Simulation summary

Crystal; Symmetry; Case; Method; Remark; Result
K2PdS2; Pbam; -; DFT-PBEsol; -; E_f -0.92 eV atom⁻¹
cubic K2TeBr6; -; under uniaxial strain of -1% in the [001] direction; DFT-PBEsol; -; electron effective mass 0.34 m_0
Xe; Fm-3m, cubic; -; HSEsol; doubtful: the result may owe much to the strain of another method's geometry; electron effective mass 0.45 m_0
Ga2B2N3As; P3m1, trigonal; under 6 GPa; mBEEF; -; D(E) averaged from about 0.2 eV below to about 0.2 eV above EF 0.204 states/eV per atom
GaAl4Pt; P4/mmm, tetragonal; -; hybrid DFT (HSE06); -; lowest zone-center optical phonon frequency (negative if imaginary) 114.7 1/cm
NiRuMoW; Pmm2, orthorhombic; -; DFT (r2SCAN); -; "D(E) averaged from about 0.2 eV below to about 0.2 eV above EF 0.922 states/eV per atom; ⟨vF⟩ 3.545 10⁵ m/s"
Cd4CuMnSc2; Amm2, orthorhombic; -; DFT-PBEsol; -; net magnetization 0.38 μB/atom
Al4InAs4Sb; I-4m2, tetragonal; -; DFT-PBEsol; -; median optical transition energy 3.866 eV
MgGa2GeN4; Pmm2; -; DFT (r2SCAN); -; "ρ_calc 5.208 g/cc; average nearest-neighbor distance 1.886 Å; unit cell dimension a 3.187 Å; b-axis length 6.484 Å; lattice parameter c 4.512 Å; average of the 4 shortest interatomic distances from the Ge site 1.889 Å"
HfW2O8; P-3m1; -; rev-vdW-DF2; doubtful; mh* (harmonic average over directions) 3.521 m_0
VS2; Pa-3, cubic; ferromagnetic alignment; DFT (r2SCAN); -; maximum site-projected spin moment 2.280 μ_B
C9H5F3MoO3; P1, triclinic; under 2 GPa; mTASK; -; calculated electronic band gap 3.90 eV